Simulation summary

hybrid DFT (HSE06) run on Pb3Ti2SnO9 in P4mm, (001) plane strained biaxially by +0.75% finished: theoretical lowest direct bandgap = 3.245 eV